Simulation summary

LDA predicts that Ta2VB4 (Immm) has an atomic volume of 9.6 A^3/atom.
LDA gives Al3FeMn2 (P4/mmm) (remark: doubtful: it includes the strain energy of another functional's geometry) an E_form of -0.27 eV/atom.
HSE06 predicts that Cs2F5MoO (I4mm) has a calculated electronic band gap of 3.34 eV.
PET-MAD-S 1.6 (machine-learned potential) gives ordered Mg0.5Hg0.5Te (P3m1) (under 2 GPa pressure) a directionally averaged lattice thermal conductivity κL at 300 K of 1.583 W/m·K, a basal-plane (⊥ c) lattice thermal conductivity at T = 300 K of 1.764 W/m·K, a κph ∥ c at 300 K of 1.219 W/m·K and an isotropic average of the lattice thermal conductivity tensor at 300 K in the absence of isotopic disorder of 1.592 W/m·K.
r2SCAN+D3(BJ) gives W2SnS3Se3 (Cm) (+1.6% biaxial strain in the (001) plane, other dimensions held) a lowest q = 0 optical phonon frequency ν_opt (minus sign if imaginary) of 45.54 cm-1.
PET-OMAD-S (machine-learned potential) predicts that Bi2Pt (Fm-3m) has a Hill shear modulus of 18.18 GPa, a Hill Young's modulus EH of 50.93 GPa, a c11 of 131.0 GPa, a c12 of 62.75 GPa, a c44 of 11.59 GPa and a ν_VRH of 0.401.
PBEsol+DMFT gives NbO4Sr2 (I4/mmm) (under 20 GPa pressure) a largest paramagnetic-state d-shell local moment at long times of 0.326 μ_B, a largest instantaneous d-shell magnetic moment of 1.484 μ_B and a mass enhancement m*/m of 1.345.
LDA gives MgPb3Se5Sn (R3m) an atomic volume of 25.5 A^3/atom.
HSE06 gives Li2PbGeTe3Se (Cm) a calculated electronic band gap of 1.59 eV.
PBEsol gives Hf2MoAg (P4/mmm) a c13 of 111.8 GPa, a c33 of 159.8 GPa, a c44 of 56.76 GPa, a ν_VRH of 0.347, a polycrystalline P-wave velocity of 4.043 km/s and an aggregate shear-wave velocity VS of 1.959 km/s.
LDA gives O3SiSn (R-3) (remark: doubtful: it relaxed to a cell whose proportions differ from the given one's by over 8%) a bulk modulus K of 59 GPa.
DD-r2SCANH gives Mg3BN3 (P4/mmm) (+2.4% uniaxial strain along [001]) a calculated electronic band gap of 2.18 eV.